Calculated properties

* B1 magnesium oxide, Mn at the Mg position, most stable configuration of each charge state: HSE06 (remark: the supercell may bias an open shell's anisotropy; not checked against measurements) rate of change of formation energy with (001) in-plane biaxial tensile strain at charge 0 -52 meV/%, strain derivative of the defect formation energy under uniaxial tension along [110], charge state 0 -25 meV/%
* low quartz (silica), defect pair of As at the Si position and B at the Si position, most stable configuration of each charge state: DD-r2SCAN (remark: the supercell may bias an open shell's anisotropy; not checked against measurements) gradient of formation energy against tensile biaxial strain, (001) plane, charge +1, p-type limit (EF at VBM) 88 meV/%, strain derivative of the defect formation energy for uniaxial stress along [100] (tensile strain positive), charge state +1, EF at the VBM, minimum over defect orientations 26 meV/%, formation energy change per unit tensile strain under [100] uniaxial stress, highest value over orientations, q = +1, EF at the valence band maximum 46 meV/%
* hexagonal lanthana, Sc at the La position, most stable configuration of each charge state: HSE06 (remark: the supercell may bias an open shell's anisotropy; not checked against measurements) gradient of formation energy against tensile biaxial strain, (001) plane, charge +1, p-type limit (EF at VBM) 88 meV/%, strain derivative of the defect formation energy for uniaxial stress along [100] (tensile strain positive), charge state +1, EF at the VBM, minimum over defect orientations 5 meV/%, formation energy change per unit tensile strain under [100] uniaxial stress, highest value over orientations, q = +1, EF at the valence band maximum 20 meV/%
* beta-silicon nitride (space group P63/m, no. 176), Ti at the Si position, most stable configuration of each charge state: r2SCAN (remark: the supercell may bias an open shell's anisotropy; not checked against measurements) gradient of formation energy against tensile biaxial strain, (001) plane, charge -1, p-type limit (EF at VBM) -167 meV/%, strain derivative of the defect formation energy for uniaxial stress along [100] (tensile strain positive), charge state -1, EF at the VBM, minimum over defect orientations -95 meV/%, formation energy change per unit tensile strain under [100] uniaxial stress, highest value over orientations, q = -1, EF at the valence band maximum -20 meV/%
* α-aluminum oxide, Ru at the Al position, most stable configuration of each charge state: HSE06 (remark: the supercell may bias an open shell's anisotropy; not checked against measurements) rate of change of formation energy with (001) in-plane biaxial tensile strain at charge 0 -159 meV/%, strain derivative of the defect formation energy under uniaxial tension along [100], charge state 0 -56 meV/%
* IGZO (InGaZnO4) (space group P2/m, no. 10), defect pair of F at the O position and N at the O position, ordered cations, ground-state configuration in each charge state: DD-r2SCAN (remark: the pair may not be bound; the supercell may bias an open shell's anisotropy; not checked against measurements) gradient of formation energy against tensile biaxial strain, (001) plane, charge +3, p-type limit (EF at VBM) 90 meV/%, strain derivative of the defect formation energy under uniaxial tension along [100], charge state +3, Fermi level at the VBM -4 meV/%
* rutile germania (space group P42/mnm, no. 136), defect pair of Si at the Ge position and a missing Ge atom, most stable configuration of each charge state: HSE06 (remark: the supercell may bias an open shell's anisotropy; not checked against measurements) gradient of formation energy against tensile biaxial strain, (001) plane, charge -3, p-type limit (EF at VBM) -184 meV/%, strain derivative of the defect formation energy for uniaxial stress along [100] (tensile strain positive), charge state -3, EF at the VBM, minimum over defect orientations -61 meV/%, formation energy change per unit tensile strain under [100] uniaxial stress, highest value over orientations, q = -3, EF at the valence band maximum -40 meV/%
* monoclinic HfO2 (space group P21/c), W on Hf's site, in its lowest form at each charge: DD-r2SCAN (remark: the supercell may bias an open shell's anisotropy; not checked against measurements) rate of change of formation energy with (001) in-plane biaxial tensile strain at charge 0 38 meV/%, strain derivative of the defect formation energy under uniaxial tension along [100], charge state 0 5 meV/%
* beta-gallium(III) oxide, defect pair of Sn at the Ga position and a missing Ga atom, most stable configuration of each charge state: HSE06 (remark: the supercell may bias an open shell's anisotropy; not checked against measurements) rate of change of formation energy with (001) in-plane biaxial tensile strain at charge 0 34 meV/%, strain derivative of the defect formation energy under uniaxial tension along [100], charge state 0 -33 meV/%
* HfZrO4 (space group Pc), Al on Hf's site next to N on O's site, an ordered alloy, in its lowest form at each charge: HSE06 (remark: the supercell may bias an open shell's anisotropy; not checked against measurements) gradient of formation energy against tensile biaxial strain, (001) plane, charge +1, p-type limit (EF at VBM) -15 meV/%, strain derivative of the defect formation energy under uniaxial tension along [100], charge state +1, Fermi level at the VBM -4 meV/%
* cubic yttria (space group Ia-3, no. 206), oxygen divacancy, most stable configuration of each charge state: r2SCAN (remark: the supercell may bias an open shell's anisotropy; not checked against measurements) (dE_f/dε_∥)_min over orientations, (001) biaxial strain, tension positive, q = -1, EF = E_VBM -61 meV/%, (dE_f/dε_∥)_max over orientations, (001) biaxial strain, tension positive, q = -1, EF = E_VBM -28 meV/%, strain derivative of the defect formation energy for uniaxial stress along [110] (tensile strain positive), charge state -1, EF at the VBM, minimum over defect orientations -24 meV/%, formation energy change per unit tensile strain under [110] uniaxial stress, highest value over orientations, q = -1, EF at the valence band maximum -1 meV/%
* cubic indium(III) oxide, Co at the In position, most stable configuration of each charge state: r2SCAN (remark: the supercell may bias an open shell's anisotropy; not checked against measurements) (dE_f/dε_∥)_min over orientations, (001) biaxial strain, tension positive, q = -1, EF = E_VBM 41 meV/%, (dE_f/dε_∥)_max over orientations, (001) biaxial strain, tension positive, q = -1, EF = E_VBM 45 meV/%, strain derivative of the defect formation energy for uniaxial stress along [110] (tensile strain positive), charge state -1, EF at the VBM, minimum over defect orientations 14 meV/%, formation energy change per unit tensile strain under [110] uniaxial stress, highest value over orientations, q = -1, EF at the valence band maximum 18 meV/%
* monoclinic ZrO2 (space group P21/c), Pb on Zr's site, in its lowest form at each charge: HSE06 (remark: the supercell may bias an open shell's anisotropy; not checked against measurements) gradient of formation energy against tensile biaxial strain, (001) plane, charge +1, p-type limit (EF at VBM) -41 meV/%, strain derivative of the defect formation energy under uniaxial tension along [100], charge state +1, Fermi level at the VBM -11 meV/%
* rhombohedral LaAlO3 (space group R-3c), vacancy of O, in its lowest form at each charge: DD-r2SCAN (remark: rough, as the host's stress is far from linear; the supercell may bias an open shell's anisotropy; not checked against measurements) gradient of formation energy against tensile biaxial strain, (001) plane, charge +1, p-type limit (EF at VBM) 26 meV/%, strain derivative of the defect formation energy for uniaxial stress along [100] (tensile strain positive), charge state +1, EF at the VBM, minimum over defect orientations -25 meV/%, formation energy change per unit tensile strain under [100] uniaxial stress, highest value over orientations, q = +1, EF at the valence band maximum 22 meV/%
* rutile SnO2 (space group P42/mnm), C on O's site, in its lowest form at each charge: DD-r2SCAN (remark: the supercell may bias an open shell's anisotropy; not checked against measurements) gradient of formation energy against tensile biaxial strain, (001) plane, charge -1, p-type limit (EF at VBM) -134 meV/%, strain derivative of the defect formation energy under uniaxial tension along [100], charge state -1, Fermi level at the VBM -27 meV/%
* anatase titanium dioxide, Cr at the Ti position, most stable configuration of each charge state: r2SCAN (remark: the supercell may bias an open shell's anisotropy; not checked against measurements) gradient of formation energy against tensile biaxial strain, (001) plane, charge +1, p-type limit (EF at VBM) 56 meV/%, strain derivative of the defect formation energy for uniaxial stress along [100] (tensile strain positive), charge state +1, EF at the VBM, minimum over defect orientations -3 meV/%, formation energy change per unit tensile strain under [100] uniaxial stress, highest value over orientations, q = +1, EF at the valence band maximum 48 meV/%
* hafnon (hafnium silicate), Ti at the Hf position, most stable configuration of each charge state: HSE06 (remark: the supercell may bias an open shell's anisotropy; not checked against measurements) gradient of formation energy against tensile biaxial strain, (001) plane, charge -1, p-type limit (EF at VBM) 13 meV/%, strain derivative of the defect formation energy under uniaxial tension along [100], charge state -1, Fermi level at the VBM 6 meV/%
* disilicon dinitride oxide (Si2N2O) (space group Cmc21, no. 36), Cu at the Si position, most stable configuration of each charge state: r2SCAN (remark: the supercell may bias an open shell's anisotropy; not checked against measurements) gradient of formation energy against tensile biaxial strain, (001) plane, charge -1, p-type limit (EF at VBM) -131 meV/%, strain derivative of the defect formation energy under uniaxial tension along [100], charge state -1, Fermi level at the VBM -84 meV/%